Simulation summary

Crystal	Symmetry	System	Method	Remark	Result
EtNH2 adsorbed on α-cristobalite SiO2(101) with 4.9 single silanols per nm²	-	coverage 0.61 per nm², intact	r²SCAN+rVV10	-	net QTAIM charge of the adsorbate 0.11 e; vacuum level shift upon adsorption -0.42 eV
cubic RuAl (ruthenium aluminide)	Pm-3m, cubic	(110)[001] shear test under a steady hydrostatic tensile preload of 2 GPa, otherwise free to deform, stress and strain zeroed after preloading	r2SCAN	run without spin, though a magnetic state lies lower at the highest stress	Ru-Al bond length (most elongated bond of this type) under a shear strain of 0% 2.589 Å; Ru-Al bond length (most elongated bond of this type) under a shear strain of 1.4% 2.607 Å; Ru-Al bond length (most elongated bond of this type) under a shear strain of 3.5% 2.636 Å; Ru-Al bond length (most elongated bond of this type) under a shear strain of 7% 2.688 Å; Ru-Al bond length (most elongated bond of this type) under a shear strain of 10.5% 2.746 Å; Ru-Al bond length (most elongated bond of this type) under a shear strain of 14% 2.808 Å
decomposition of surface-bound Rh(cyclo-CCHCHCHCH)(CO)2 to adsorbed Rh(CO)2 and adsorbed cyclo-CCHCHCHCH on rhodium (111)	-	-	harmonic transition-state theory on optB88-vdW//rev-vdW-DF2	the same calculation in rev-vdW-DF2 missed its lab check on barriers; the saddle has no imaginary mode on a rigid slab	common logarithm of the rate constant of the back reaction in s⁻¹ per site, at 300 °C and unit coverages 12.3
I2-type stacking fault in the (0001) plane of random substitutional hcp Ru0.667Ir0.333	-	no solute enrichment or depletion	PBEsol on r²SCAN geometries	the same calculation in r2SCAN missed its lab check	fault energy γ 411 mJ/m²
hexagonal LuPtSn	P-62m, hexagonal	r2SCAN lattice parameters and atomic positions	PBEsol + Boltzmann transport with a constant relaxation time	the same calculation in r2SCAN missed its lab check on Hall coefficients for a constant mean free path; so anisotropic that a polycrystal's value can lie far from the mean	ordinary low-field Hall coefficient RH for B ∥ a at 295 K (negative for electrons) 3.94 ×10⁻¹⁰ m³/C; weak-field ordinary Hall constant at 295 K for a c-axis field (positive if hole-like) 33.0 ×10⁻¹⁰ m³/C; direction-averaged ordinary low-field Hall coefficient RH at 295 K (negative for electrons) 13.6 ×10⁻¹⁰ m³/C
interstitial O at the asymmetric 53° grain boundary (12 -10 -2 3)/(-4 -6 10 13) in hcp Ru	-	stability rank 2 (of 161 sites, from the most stable down) by ML interatomic potential, 0.77 solute atoms per nm² of area	r2SCAN	not checked against measurements	E_seg relative to the most stable site in bulk Ru (negative if bound) -2.50 eV
amorphous In-Zn-O with In:Zn = 1:2	-	O atom (bonded to 2 In and 2 Zn; 3.88 Å from the defect) at interstitial H (charge -1; as a hydroxyl; nearest metals Zn at 2.4 Å, Zn at 2.5 Å, In at 2.6 Å, In at 2.6 Å and In at 2.8 Å)	HSE06 on r²SCAN geometries	such values missed their lab check; a learned potential made the glass; it may ionize in a larger cell; metals trap two of the electrons, and in HSE06 such forms are almost never as stable as charge +1; includes a lasting rearrangement of the glass	¹⁷O C_Q -1.38 MHz
amorphous In-Zn-O with In:Zn = 2:1	-	O atom (bonded to 2 In and 2 Zn; 3.58 Å from the defect) at an O vacancy holding two H (charge +2; as one H on metal and a hydroxyl; the missing O was bonded to 2 In and 2 Zn; nearest metals In at 2.0 Å, Zn at 2.1 Å, In at 2.7 Å, Zn at 3.3 Å and Zn at 3.4 Å)	r2SCAN	such values missed their lab check; a learned potential made the glass	¹⁷O C_Q 2.64 MHz; quadrupolar asymmetry 0.23
splitting of adsorbed SiH2 into adsorbed SiH and one hydrogen adatom on the silicon-terminated (10-11) plane of hexagonal MoSi2	-	-	rev-vdW-DF2	not checked against measurements	ΔrE for separately adsorbed species -0.53 eV
C-type yttrium oxide	-	Y monovacancy, q = -3, Y site (6 × O, 2.28 Å)	r2SCAN	such values missed their lab check	mean initial-state O 1s binding energy shift of 6 atoms at 2.6 Å from the defect centre, relative to the pristine crystal -1.46 eV
Se-site Ag in free-standing 2H-MoSe2 single layer	-	-	r²SCAN+rVV10	such values missed their lab check	(1+/0) level relative to the valence band maximum 0.47 eV; (1+/0) level's depth below the conduction band minimum 1.10 eV; CTL (+1/0) w.r.t. vacuum -5.11 eV; (0/1-) level relative to the valence band maximum 1.32 eV; (0/1-) level's depth below the conduction band minimum 0.25 eV; CTL (0/-1) w.r.t. vacuum -4.26 eV
diamond cubic silicon	-	Y in an interstitial position, total spin moment of 1 μB in the +2 charge state and 2 μB in the +1 charge state	r2SCAN	the spin is unsure; from an extrapolated curve; such barriers missed their lab check, and real ones can be far lower	classical thermal barrier for electron capture from the 1D configuration-coordinate model, starting charge state +2 0.98 eV; classical activation energy for hole capture at charge +1, from the CC diagram 0.33 eV
amorphous HfO2 with 6.7 OH per nm²	-	reaction O-H* + HfCp(NMe2)3 → O-Hf(C5H5)(NMe2)2* + HNMe2 (HfCp(NMe2)3 = (cyclopentadienyl)tris(dimethylamido)hafnium) at a full inhibitor layer of 3-hexyne (bound by hexyne + H* → C6H11*; 2.5 per nm²), less one molecule per cell,, 1.19 nm² cell	rev-vdW-DF2//r²SCAN+rVV10	not checked against measurements; one patch of a glass that a learned potential made	ETS relative to the separated reactants -0.16 eV; ΔE‡ (from the adsorbed state) 0.82 eV; ETS(inhibited) − ETS(uninhibited), each at its best site 1.24 eV
anatase cell of 8 TiO2 units with 2 of its titanium atoms replaced by cerium	-	single SQS, zero stress, space group P-1	r²SCAN+rVV10	not checked against measurements; the anatase cell is partly reconstructed	effective CN of Ce atoms 6.4; maximum displacement of cerium atoms from their ideal sites 0.73 Å; maximum displacement of oxygen atoms from their ideal sites 1.24 Å
anatase-structured TiO2	-	(001) film clamped to the lattice of SrVO3, space group I41/amd, the ideal anatase cell's axes a ≤ b	LDA	the same calculation in r2SCAN+rVV10 missed its lab check; r2SCAN+rVV10 missed a lab check of how strain shifts anatase's soft mode	a-axis soft-mode frequency 223 cm⁻¹; frequency of the soft mode polarized along b 223 cm⁻¹; soft-mode frequency ωs in the c direction 353 cm⁻¹; soft-mode share of the a-axis lattice permittivity 0.84; soft-mode fraction of the ionic dielectric constant along b 0.84; soft-mode share of the c-axis lattice permittivity 1
clean W(110)	-	(cyclopentadienyl)tris(dimethylamido)hafnium adsorbed on a full inhibitor layer of hexanethiol (bound by HexSH → C6H13S* + ½ H2; 6.1 per nm²), less one molecule per cell,, 1.48 nm² of surface per supercell	rev-vdW-DF2//r²SCAN+rVV10	not checked against measurements; the reference layer relaxed to a lower form	adsorption energy for molecular (undissociated) adsorption, negative if favourable -0.68 eV
gas-phase dissociative electron attachment e⁻ + GeCl(OEt) → Ge(OEt)⁻ + Cl	-	-	PBE0-D3(BJ)//ωB97X-D3(BJ)	not checked against measurements	reaction threshold energy from thermochemistry at 0 K 3.55 eV
SiH3N(CH3)2 adsorbed on Si-terminated ZrSi2(021) (axes c < a < b)	-	-	detailed balance with unit sticking on rev-vdW-DF2	this method missed its lab check on binding energies	log10 k_des(200 °C) in s⁻¹ 6.8; log10 k_des(300 °C) in s⁻¹ 8.9; log10 k_des(400 °C) in s⁻¹ 10.3
amorphous In-Ga-Zn oxide (In:Ga:Zn = 4:1:1)	-	In atom (with a share of the trapped electrons; neighbours O at 2.18, 2.21, 2.27 and 2.55 Å; nearest metal In at 2.73 Å; 3.71 Å from the defect) at an O vacancy holding one H (charge -1; as H on metal; the missing O was bonded to 3 In and 1 Zn; nearest metals Zn at 1.6 Å, In at 2.1 Å, In at 2.2 Å, In at 3.6 Å and In at 3.7 Å)	HSE06 ΔSCF on r²SCAN geometries	not checked against measurements; a learned potential made the glass; it may ionize in a larger cell; metals trap two of the electrons, and in HSE06 such forms are almost never as stable as charge +1; includes a lasting rearrangement of the glass; without the cell's charged background, about 0.2 eV higher per unit of positive charge	ΔEB(In 3d) with respect to the pristine-film In average -0.21 eV
dissociative (e,2e) reaction of gas-phase TeO2Cl leading to neutral TeO2 and the Cl⁺ ion	-	-	r²SCAN-D4//ωB97X-D3(BJ)	not checked against measurements	reaction threshold energy from thermochemistry at 0 K 14.43 eV
nitrogen-on-oxygen substitutional defect in amorphous indium-gallium-zinc oxide (In:Ga:Zn molar ratio of 1:1:2)	-	O site, defect-free cell: d(O–Zn) = 1.98, 2.13 Å, d(O–In) = 2.11, 2.21 Å	r2SCAN	a learned potential made the glass; not checked against measurements, and a related check on crystals missed; one site in one model	(1+/1-) level relative to the valence band maximum 0.60 eV
monoclinic W17O47	P2/m, monoclinic	-	r²SCAN+rVV10//rev-vdW-DF2	not checked against measurements; its phonons are doubtful; open d shells are described poorly without a U	enthalpy of formation at 298 K from solid W and O2 gas at 1 bar (harmonic approximation) -2.308 eV/atom
clean Mo(110)	-	As atom (bonded to 3 H, and to Mo of the surface) of intact adsorbed AsH3, surface concentration Γ = 0.89 nm⁻²	r²SCAN ΔSCF on r²SCAN+rVV10 geometries	not checked against measurements; at best metastable, as a reacted form is lower	As 3d5/2 binding energy shift relative to As bonded to 3 H in gas-phase AsH3, with the work function of the adsorbate-free surface added -1.82 eV; As 3d5/2 BE shift due to initial-state effects, relative to As with bonds to 3 H in AsH3 vapor, with the adsorbate-free surface's WF added 1.49 eV; core-hole relaxation component of the arsenic 3d5/2 binding energy shift relative to As bonded to 3 H in an isolated AsH3 molecule, vacuum-aligned by adding the work function of the adsorbate-free slab -3.31 eV
beta-gallium oxide	C2/m, monoclinic	F dopant on an O site neighboring a Ga monovacancy, charge +1, spin 3/2, on the Ga site with 4 O at a mean 1.84 Å and the O site with 3 Ga at a mean 1.91 Å, about Cs symmetry, nucleus: Ga with 4 O at 1.82 to 1.87 Å, 1.87 Å from the atom with the most spin, mean of 2 alike	DD-PBE0 on HSE06 geometries	the ground state is unsure; the isotropic part lacks core polarization	⁶⁹Ga isotropic hyperfine coupling -32.9 MHz; dipolar hyperfine coupling T(⁶⁹Ga) (A∥ = A_iso + 2T) 0.57 MHz
aqueous conversion of [Co(C4H4O6)(H2O)4]⁺ (octahedral, singlet, ligand bound by 1 alcohol O and 1 carboxyl O, protonated at alcohol O and carboxyl O) to [Co(C4H4O6)(H2O)3]⁺ (octahedral, singlet, ligand bound by 1 alcohol OH and 2 carboxyl O, protonated at alcohol O and coordinated alcohol O)	-	balanced by liquid water; ligand, in any protonation state: L-tartrate	LC-ωPBE-D3(BJ)/SMD//B3LYP-D4 with no outer waters	not checked against measurements	standard free energy change ΔG° at 25 °C 10.1 kJ/mol
(CH3)3CNH2 on Cu(111)	-	-	RPBE//rev-vdW-DF2	the same calculation in rev-vdW-DF2 missed its lab check	adsorption energy, with more negative values meaning stronger binding 0.03 eV; formation energy w.r.t. CH4(g) + NH3(g) + H2(g) 3.35 eV
Σ5 (310) twin boundary in B20 CoSi	-	-	PBEsol	not checked against measurements	work of separation of the interface 3.61 J m⁻²
cleavage of hydrogen from surface-bound CH2OH, with HCHO and H both staying adsorbed, on C54-TiSi2(111) terminated by silicon	-	-	r²SCAN+rVV10//rev-vdW-DF2	the same calculation in rev-vdW-DF2 missed its lab check	reaction barrier measured from the adsorbed reactant 0.80 eV
Zr(NEtMe)4 adsorbed on bare NiSi(010), in the setting Pnma, whose b is the shortest axis	-	molecular adsorption, coverage 0.44 nm⁻²	vdW-DF2	not checked against measurements; partly dissociated, with a bond stretched by over 18%; the thin slab distorts; the surface is metastable, as it has a lower form	Ead (negative values indicate attraction to the surface) -1.71 eV
clean TiN (100) facet	-	reaction Ru(EtCp)2 → C14H17Ru* + H* (by C-H scission, on the surface's metal atoms; Ru(EtCp)2 = bis(ethylcyclopentadienyl)ruthenium) at a full inhibitor layer of acetic acid (bound by AcOH → C2H3O2* + ½ H2; 5.6 per nm²), 1.78 nm² supercell, gas pressure 10 Pa	transition-state theory on r²SCAN+rVV10	not checked against measurements; from a constrained structure, not a true saddle; with estimated vibrations	activation energy for reaction out of the adsorbed state from the Arrhenius equation at 250 °C 3.12 eV; log10 of the prefactor of the reaction from the adsorbed state in s⁻¹ at 250 °C 13.5; log k (base 10, k in s⁻¹) for the surface reaction from the adsorbed state at 250 °C -16.6; log10 of the probability of reaction per gas-surface collision at 250 °C -29.9
polar o-HfO2 with 18.8% of the cations replaced by Nd and 4.69% of the O sites left vacant as compensation	-	σ = 0, single SQS configuration, Hf26Nd6O61	PBEsol	the polar phase is strongly distorted	one third of the trace of the static dielectric tensor at fixed strain 24.5; εa at fixed strain (static, long axis) 22.8; ε22(0), electronic plus ionic, at fixed strain 25.3; εcc(0) at fixed strain, c being the polar axis 25.3
N2O adsorbed on bare α-Al2O3(0001)	-	coverage 0.73 per nm², intact	r²SCAN+rVV10	-	shortest O-Al bond length between adsorbate and surface 2.04 Å; largest change in d(N–O) from the free to the adsorbed molecule 0.023 Å; largest-magnitude change in N-N bond length on adsorption (signed) -0.012 Å